Calculated properties

Tetrakis(dimethylamido)hafnium adsorbed on a full inhibitor layer of aniline (bound by aniline + OH* → C6H6N* + H2O; 4.2 per nm²), less one molecule per cell, on amorphous HfO2 with 6.7 OH/nm² (at a gas pressure of 10 Pa, in a 1.19 nm² simulation cell) was studied in transition-state theory on ωB97M-V//r2SCAN+rVV10 (remark: not checked against measurements; one patch of a glass that a learned potential made; with estimated vibrations), where its lg θ_eq for molecular adsorption at 250 °C, with no reactions considered equals -5.5.
the reaction Ru(C2H5)* + O* → Ru(C2H4)* + OH* on Ru(10-11) was studied in r2SCAN+rVV10//rev-vdW-DF2 (remark: the same calculation in rev-vdW-DF2 missed its lab check), where its activation energy relative to the separately adsorbed reactants equals 0.98 eV.
[Mn(C3H2O4)(H2O)4](aq) (octahedral, sextet, ligand bound by 2 carboxyl O; ligand, in any protonation state: malonate) was studied in ωB97M-V/SMD//B3LYP-D4 with no outer waters, where its E_HOMO equals -8.813 eV, its LUMO energy (may be a diffuse state) equals 0.518 eV, its implicit-solvent free energy of solvation equals -290.2 kJ/mol and its electric dipole moment equals 21.97 D.
An O atom (bonded to 1 In and 3 Zn at 2.00 to 2.16 Å) in amorphous In-Zn oxide (In:Zn = 1:5) (defect-free, quenched sample 1) was studied in HSE06 on r2SCAN geometries (remark: such values missed their lab check; a learned potential made the glass), where its NQCC C_Q for ¹⁷O equals 2.08 MHz.
an added oxygen atom in amorphous Mo2C (in one cell, at the most stable site, with nearby atoms Mo 2.05, Mo 2.05, Mo 2.06, Mo 2.06, Mo 2.25 Å away) was studied in DFT-r2SCAN (remark: a learned potential made the glass), where its oxygen vibrational wavenumber in the fixed host (lowest of three modes) equals 428 1/cm, its intermediate of the three vibrational eigenfrequencies of the O atom in a static host equals 571 1/cm and its oxygen vibrational wavenumber in the fixed host (highest of three modes) equals 573 1/cm.
Y_Cu at the ISF on the (111) plane in cubic Cu (space group No. 225) was studied in RPBE on r2SCAN geometries (remark: not checked against measurements), where its E_seg at the site nearest the fault plane, negative for binding equals -0.070 eV.
Within PBE0-D3(BJ)/SMD//B3LYP-D4 with no outer waters, the aqueous conversion of [Co(C4H5NO4)(H2O)3] (octahedral, quartet, ligand bound by 1 amine N and 2 carboxyl O) to [Co(C4H5NO4)(H2O)2] (trigonal bipyramidal, quartet, ligand bound by 1 amine N and 2 carboxyl O) (balanced by liquid water; ligand, in any protonation state: iminodiacetate) (remark: not checked against measurements) is found to have a Gibbs energy change under standard-state conditions at 25 °C of 5.7 kJ/mol.
Within DFT-HSE06, a regular Si-O bond near the interface of HfO2/SiO2 on Si0.75Ge0.25(001) strained to Si (0.5 Å into the amorphous SiO2 from interface 1, the upper (001) face of Si0.75Ge0.25 against SiO2, total charge 0, reaction: Si-O + H2 → Si-H + H-O) (remark: one path at one site in one model; may include a change elsewhere in the stack; not checked against measurements) is found to have an E_a,rev of 1.04 eV.
Within RPBE ΔSCF on r2SCAN+rVV10 geometries, an S atom (bonded to 2 O, and to Ni of the surface) of intact adsorbed SO2 on pristine NiAl (110) facet (surface coverage 1.08 nm⁻²) (remark: not checked against measurements) is found to have a S 2p3/2 binding energy shift relative to S bonded to 2 O in gas-phase SO2, with the work function of the adsorbate-free surface added of -5.36 eV.
Within CCSD(T)//ωB97X-D3(BJ), the reaction BCl(OH)2(g) + e⁻ → BCl(OH)⁺(g) + OH⁻(g) + e⁻ (remark: not checked against measurements) is found to have a thermochemical onset at 0 K of 11.59 eV.
one Pt atom on free-standing monolayer 1H-TaS2 with O in place of one S of the upper face (where it lands from above, in a periodic sheet of 48 atoms) was studied in rev-vdW-DF2, where its adatom-side work function equals 5.81 eV.
Within rev-vdW-DF2, an ordered monolayer of the amine C6H7N (R-NH2 → RNH2*, R = phenyl) on bare Mo(110) (remark: not checked against measurements; a small difference, which magnifies errors) is found to have a differential reaction energy per molecule from 3.58 to 4.09 molecules/nm² (negative = favorable) of 1.0 eV and a differential reaction energy per molecule from 4.09 to 4.77 molecules/nm² (negative = favorable) of -0.2 eV.
Si2Cl6* → SiCl2SiCl3* + Cl* on the Si-terminated C54-TiSi2(111) surface was studied in harmonic transition-state theory on RPBE//rev-vdW-DF2 (remark: the reactant is unbound in this method, so this means little), where its log10(k_1/s⁻¹), forward step, T = 200 °C equals 3.1, its log10(k_1/s⁻¹), forward step, T = 300 °C equals 4.7 and its log10(k_1/s⁻¹), forward step, T = 400 °C equals 5.9.
Within r2SCAN+rVV10//rev-vdW-DF2, the reaction CH2CHCH2* → CH2CHCH* + H* on Si-terminated PtSi(011) (axes b < a < c) (remark: the same calculation in rev-vdW-DF2 missed its lab check) is found to have a barrier height from the adsorbed reactant to the transition state of 1.17 eV.
the Rh (fcc)/NbSi2 (C40) interface in the (111)/(0001) orientation (lowest layer listed first, 3 and 1 surface cells matched, strain within 1.5%, close-packed rows parallel) was studied in DFT-r2SCAN (remark: an idealized interface), where its interface interlayer spacing, Rh below, NbSi2 above equals 2.07 Å, its d_min(Rh–Si) across the lower Rh/upper NbSi2 interface equals 2.33 Å and its d_min(Rh–Nb) across the lower Rh/upper NbSi2 interface equals 2.63 Å.
Within ωB97M-V//ωB97X-D3(BJ), the gas-phase dissociation of the weakly bound complex NHF⁻ into NF and H⁻ (remark: not checked against measurements) is found to have a dissociation energy D_0 of 3.61 eV.